ScMg9N2 in R3m by DFT-r2SCAN → density 2.15 g/cm³, energy above competing phases 36 meV/atom, cohesive energy 2.94 eV/atom, states at Fermi level 0.23 per eV per atom
magnesium zirconium nitride MgZr2N3 in Immm by r2SCAN+rVV10 → density 5.98 g/cm³, energy above competing phases 19 meV/atom, cohesive energy 6.49 eV/atom, states at Fermi level 0.20 per eV per atom
Ba4CaTiNb2O12 in Fd-3m by DFT-r2SCAN → density 5.94 g/cm³, energy above competing phases 9 meV/atom, cohesive energy 6.37 eV/atom
K2Sb4S7 in R-3m by DFT-r2SCAN → density 3.93 g/cm³, energy above competing phases 204 meV/atom, cohesive energy 2.96 eV/atom, states at Fermi level 0.59 per eV per atom
copper oxide Cu2O in Fd-3m by DFT-r2SCAN → density 3.24 g/cm³, energy above competing phases 241 meV/atom, cohesive energy 3.82 eV/atom; vs measured: Cu2O (Pn-3m): cohesive energy = 3.77 eV per atom (heats of formation); Cu2O (cubic, Pn-3m): density = 6 g/cm³ (298 K)
HfSi2O6 in C2/c by DFT-r2SCAN → density 4.82 g/cm³, energy above competing phases 50 meV/atom, cohesive energy 6.90 eV/atom
Be-Al compound BeAl7 in Fm-3m by DFT-r2SCAN → density 2.72 g/cm³, cohesive energy 3.53 eV/atom, states at Fermi level 0.282 per eV per atom
Ta-Ru compound Ta3Ru2 in P4/m by DFT-PBEsol → density 15.63 g/cm³, energy above competing phases 29 meV/atom, states at Fermi level 0.79 per eV per atom
LuHO in P21/c by DFT-r2SCAN → density 8.29 g/cm³, energy above competing phases 46 meV/atom, cohesive energy 5.59 eV/atom
La10Se9S10 in P-4 by DFT-r2SCAN → density 5.55 g/cm³, energy above competing phases -3 meV/atom, cohesive energy 5.33 eV/atom
TaNi2TeSe in Pnma by r2SCAN+rVV10 → density 9.08 g/cm³, energy above competing phases -7 meV/atom, cohesive energy 5.18 eV/atom, states at Fermi level 0.52 per eV per atom
Al2SiO5 in Cmcm by DFT-r2SCAN → density 3.66 g/cm³, energy above competing phases 111 meV/atom, cohesive energy 6.35 eV/atom; vs measured: Al2SiO5 (andalusite, Pnnm): density = 3.145 g/cm³ (single crystal, 298 K)